First-principles data

amorphous InGaZnO4 of low density (5.53 g/cm³), In atom (bonded to 6 O; to 5 O without the defect; 3.66 Å from the defect) at an O vacancy (charge +2; the missing O was bonded to 1 In, 2 Ga and 1 Zn; nearest metals In at 2.4 Å, Ga at 2.5 Å, Zn at 2.5 Å, Ga at 2.7 Å and Ga at 3.3 Å)
functional: LAK on r2SCAN geometries
remark: such values missed their lab check, which had only other elements; a learned potential made the glass
¹¹⁵In quadrupolar coupling constant C_Q: -141 MHz

amorphous In2O3, In atom (bonded to 5 O at 2.06 to 2.29 Å), defect-free, melt-quenched sample 1
functional: LAK on r2SCAN geometries
remark: such values missed their lab check, which had only other elements; a learned potential made the glass
¹¹⁵In quadrupolar coupling constant C_Q: 377 MHz

amorphous In-Zn oxide (In:Zn = 1:3), In atom (neighbours O at 2.11, 2.14, 2.15, 2.19 and 2.23 Å; nearest metal Zn at 3.05 Å; 1.65 Å from the defect) at an O vacancy (charge +2; the missing O was bonded to 2 In and 2 Zn; nearest metals In at 1.6 Å, Zn at 2.8 Å, In at 2.8 Å, Zn at 3.2 Å and Zn at 3.2 Å)
functional: LAK on r2SCAN geometries
remark: such values missed their lab check, which had only other elements; a learned potential made the glass; includes a lasting rearrangement of the glass
¹¹⁵In quadrupolar coupling constant C_Q: 236 MHz
electric field gradient asymmetry parameter: 0.59

amorphous In-Ga-Zn oxide (In:Ga:Zn = 4:2:3), In atom (bonded to 6 O at 2.13 to 2.27 Å), defect-free, quenched sample 1
functional: r2SCAN with semicore states
remark: such values missed their lab check, which had only other elements; a learned potential made the glass
¹¹⁵In quadrupolar coupling constant C_Q: -129 MHz

amorphous In-Ga-O with In:Ga = 1:2, In atom (bonded to 5 O; 3.87 Å from the defect) at interstitial H (charge -1; as a hydroxyl; nearest metals Ga at 2.5 Å, In at 2.6 Å, Ga at 2.7 Å, In at 2.7 Å and In at 3.5 Å)
functional: HSE06 on r2SCAN geometries
remark: such values missed their lab check, which had only other elements; a learned potential made the glass; metals trap two of the electrons, and in HSE06 such forms are almost never as stable as charge +1; includes a lasting rearrangement of the glass
¹¹⁵In quadrupolar coupling constant C_Q: -170 MHz

In-Ga-Zn oxide (amorphous, 1:1:4 metal atomic ratio), In atom (bonded to 4 O; to 5 O without the defect; 3.71 Å from the defect) at an O vacancy (charge +2; the missing O was bonded to 4 Zn; nearest metals Zn at 2.0 Å, Zn at 2.1 Å, Zn at 2.2 Å, Zn at 2.8 Å and Zn at 3.3 Å)
functional: LAK on r2SCAN geometries
remark: such values missed their lab check, which had only other elements; a learned potential made the glass; the sign means little, as η is near 1
¹¹⁵In quadrupolar coupling constant C_Q: 222 MHz

In-Ga-Zn oxide (amorphous, 3:1:1 metal atomic ratio), In atom (bonded to 5 O and 1 H; to 6 O without the defect; 1.91 Å from the defect) at an O vacancy holding one H (charge +1; as H on metal; the missing O was bonded to 2 In and 1 Ga; nearest metals Ga at 1.6 Å, In at 2.2 Å, In at 2.6 Å, In at 3.2 Å and In at 3.6 Å)
functional: HSE06 on r2SCAN geometries
remark: such values missed their lab check, which had only other elements; a learned potential made the glass
¹¹⁵In quadrupolar coupling constant C_Q: -95 MHz

amorphous In-Ga-Zn oxide (In:Ga:Zn = 1:1:2), In atom (bonded to 6 O; 3.34 Å from the defect) at an O vacancy holding one H (charge +1; as H on metal; the missing O was bonded to 1 In, 1 Ga and 2 Zn; nearest metals Zn at 1.9 Å, Ga at 1.9 Å, In at 2.2 Å, Zn at 2.4 Å and In at 3.4 Å)
functional: r2SCAN meta-GGA
remark: such values missed their lab check, which had only other elements; a learned potential made the glass; the sign means little, as η is near 1
¹¹⁵In quadrupolar coupling constant C_Q: 354 MHz
electric field gradient asymmetry parameter: 0.92